DFT results

## Sn5Bi (P6/mmm, hexagonal)
r2SCAN meta-GGA results
mean Sn Bader volume: 28.3 Å3
mean Bi Bader volume: 31.0 Å3